First-principles data

r2SCAN+rVV10 run on Pnma Co2Si(100) on Pm-3m Ca3BiN(110) finished: minimum interfacial distance = 1.77 Å, interface dipole (ID) = 2.46 eV
r2SCAN+rVV10 run on Ni(001)/Sr-terminated orthorhombic perovskite-structured SrHfO3(101) (remark: this method failed a lab check: a work of adhesion's change between two substrates) finished: interfacial cleavage energy = 1.45 J/m², adhesion energy Wad (capped at twice the metal's surface energy) = 1.45 J/m², wetting angle θ = 120 degrees
r2SCAN+rVV10 run on tetragonal V5Si3(101)/tetragonal Mo5Si3(101) finished: work of separation (WoS) = 5.81 J/m², minimum interfacial distance = 2.38 Å, contact potential = -0.120 eV
r2SCAN+rVV10 with HSE06 band edges run on monoclinic GdTaO4(001) covered by orthorhombic BiTaO4(010) (remark: 4f levels left out) finished: valence-band offset (BiTaO4 minus GdTaO4) = 2.41 eV, conduction-band offset (BiTaO4 minus GdTaO4) = 1.02 eV